Experimentally, Cu2SO4 (Fddd) has a density of 3.605 g/cm³. When copper(I) sulfate (Fddd, no. 70) is calculated with r2SCAN+D4, the mass per unit volume is 4.32 g cm⁻³ and the formation energy with respect to competing phases is 83 meV/atom. We ran r2SCAN on CeNiPt$_{4}$ (P$\bar{6}$m2, no. 187) and found that its mass per unit volume is 15.39 g cm⁻³, its formation energy with respect to competing phases is 35 meV/atom, its cohesive energy (E$_{coh}$) is 5.94 eV/atom and its density of states at the Fermi energy is 1.07 per eV per atom. We ran r2SCAN+rVV10 on Pb3PO2F7 (Pm) and found that its mass per unit volume is 7.22 g cm⁻³, its formation energy with respect to competing phases is 25 meV/atom and its cohesive energy (E$_{coh}$) is 4.44 eV/atom. When spinel Mn$_{2}$CrO$_{4}$ (Fd$\bar{3}$m, no. 227) is calculated with r2SCAN, the mass per unit volume is 4.89 g cm⁻³ and the cohesive energy (E$_{coh}$) is 5.04 eV/atom. We ran r2SCAN on LiLu$_{2}$CuSe$_{4}$ (R$\bar{3}$m, no. 166) and found that its mass per unit volume is 6.86 g cm⁻³, its formation energy with respect to competing phases is 24 meV/atom and its cohesive energy (E$_{coh}$) is 4.64 eV/atom. We ran r2SCAN+U on CoMnI$_{4}$ (P222$_{1}$, no. 17) and found that its mass per unit volume is 4.26 g cm⁻³ and its formation energy with respect to competing phases is 3 meV/atom. When V$_{5}$Co$_{2}$B$_{12}$ (Immm, no. 71) is calculated with r2SCAN, the mass per unit volume is 5.68 g cm⁻³, the formation energy with respect to competing phases is 0 meV/atom, the cohesive energy (E$_{coh}$) is 6.32 eV/atom and the density of states at the Fermi energy is 0.37 per eV per atom. As measured, TiSe2 (P-3m1) has a cohesive energy of 4.49 eV per atom (heats of formation). As measured, TiSe2 (hexagonal, P-3m1) has a density of 5.26 g/cm³. We ran PBE on titanium diselenide (P$\bar{3}$m1, no. 164) (spin polarisation off) and found that its mass per unit volume is 4.68 g cm⁻³, its cohesive energy (E$_{coh}$) is 4.63 eV/atom and its density of states at the Fermi energy is 0.30 per eV per atom. We ran r2SCAN+rVV10 on Na2CdCl4 (I-42d) and found that its mass per unit volume is 2.92 g cm⁻³ and its cohesive energy (E$_{coh}$) is 3.06 eV/atom. We ran r2SCAN+rVV10 on Li$_{2}$VO$_{2}$ (P$\bar{3}$m1, no. 164) and found that its mass per unit volume is 3.76 g cm⁻³, its formation energy with respect to competing phases is 108 meV/atom and its cohesive energy (E$_{coh}$) is 4.87 eV/atom. When Fe$_{5}$Co$_{8}$Ga$_{3}$ (Pm$\bar{3}$m, no. 221) is calculated with r2SCAN, the mass per unit volume is 8.73 g cm⁻³, the formation energy with respect to competing phases is 3 meV/atom, the cohesive energy (E$_{coh}$) is 4.60 eV/atom and the density of states at the Fermi energy is 0.18 per eV per atom. We ran r2SCAN on CaCuSnF (P4/nmm, no. 129) and found that its mass per unit volume is 5.42 g cm⁻³, its formation energy with respect to competing phases is 102 meV/atom, its cohesive energy (E$_{coh}$) is 4.23 eV/atom and its density of states at the Fermi energy is 0.16 per eV per atom. When KCaCo4As4 (P4/mmm) (no spin) is calculated with r2SCAN, the mass per unit volume is 5.71 g cm⁻³, the cohesive energy (E$_{coh}$) is 3.79 eV/atom and the density of states at the Fermi energy is 0.613 per eV per atom. In the lab, MnI2 (hexagonal, P-3m1) shows a density of 5.04 g/cm³ (298 K). When MnI2 (I-42d) is calculated with r2SCAN+U+rVV10, the mass per unit volume is 4.39 g cm⁻³ and the formation energy with respect to competing phases is 59 meV/atom. We ran r2SCAN on Li$_{2}$MgTiO$_{4}$ (I$\bar{4}$m2, no. 119) and found that its mass per unit volume is 3.51 g cm⁻³, its formation energy with respect to competing phases is 28 meV/atom and its cohesive energy (E$_{coh}$) is 5.48 eV/atom. We ran r2SCAN+rVV10 on RbOH·2H$_{2}$O (I4mm, no. 107) and found that its mass per unit volume is 2.72 g cm⁻³, its formation energy with respect to competing phases is 15 meV/atom and its cohesive energy (E$_{coh}$) is 3.58 eV/atom.